Calculated properties

With dielectric-dependent PBE0, we obtain for InP with an amorphous Ga<sub>0.9</sub>Hf<sub>0.1</sub>O<sub>1.55</sub> overlayer (remark: a learned potential made the glass; this method failed its lab check) a calculated insulator gap of 4.871 eV. With dielectric-dependent PBE0, we obtain for MoS<sub>2</sub> monolayer with an amorphous Hf<sub>0.8</sub>Mg<sub>0.2</sub>O<sub>1.8</sub> overlayer (remark: a learned potential made the glass; this method failed its lab check) a calculated insulator gap of 6.188 eV.